Simulation summary

CsGaCdCl6 (space group #149)
functional: SCAN
calculated Eg: 4.1 eV

Mo2CoPt2CuAl2 (space group #115)
functional: r²SCAN
remark: doubtful: a missing or small moment may come from starting with too little spin, or none
electronic density of states near the Fermi level (within about 0.2 eV): 0.976 states/eV per atom

VMoPd8 (space group P4/m)
functional: r²SCAN+rVV10
formation energy from the elements: -0.2 eV atom⁻¹

Ni8AgAu3 (space group #187)
functional: LDA
total magnetic moment per atom: 0.3 μ_B/atom

CIN (space group #160), at 4 GPa
functional: HSE06+BSE
EB of the lowest-lying direct exciton: 1.000 eV
energy of the lowest optically active exciton: 4.481 eV
index of refraction at 589 nm (excitons included): 2.237

Sc4AuAg2Al (space group #166)
functional: HSE06
electronic density of states near the Fermi level (within about 0.2 eV): 0.555 states/eV per atom
VRH shear modulus G: 41.16 GPa
modulus of elasticity (Hill average): 107.3 GPa
elastic modulus C11: 158.5 GPa
elastic modulus C12: 65.45 GPa
elastic modulus C13: 48.07 GPa

Cu4P3Te4 (space group #2)
functional: r²SCAN
electron effective mass: 0.46 mₑ

Zn8SeS3Te4 (space group #5)
functional: PET-OMat-S (machine-learned potential)
bulk modulus K: 52 GPa

BSe (space group #194)
functional: LDA
bulk modulus K: 109 GPa

Zr3S3Se2Te (space group #156), +1.6% biaxial strain in the (0001) plane
functional: GFN1-xTB (tight binding)
electronic density of states near the Fermi level (within about 0.2 eV): 0.552 states/eV per atom

Zr2Pd2InP (space group #122), +0.75% biaxial strain in the (100) plane
functional: r²SCAN
calculated Eg^dir: 0.560 eV

In3GaTe4 (space group #47)
functional: LDA
electronic density of states near the Fermi level (within about 0.2 eV): 0.455 states/eV per atom

WPt5 (space group #189)
functional: PET-OMAD-S (machine-learned potential)
volume per atom: 15 Å³/atom

Ba4AsBr5 (space group #71)
functional: MACE-MPA-0 (machine-learned potential)
volume per atom: 41 Å³/atom

NbTaS2Se2 (space group C2/m)
functional: LDA
electronic density of states near the Fermi level (within about 0.2 eV): 0.569 states/eV per atom

Al2SeSCl2 (space group Pm), +1.2% uniaxial strain along [010]
functional: HSE06+D3
photon energy at which the absorption coefficient reaches 10 μm⁻¹: 5.367 eV
optical reflectance for 589 nm light: 10.60 %
real part of the complex refractive index at 589 nm: 1.966
k (589 nm): 0.000
real part of the complex refractive index at 193 nm: 2.820
k (193 nm): 0.605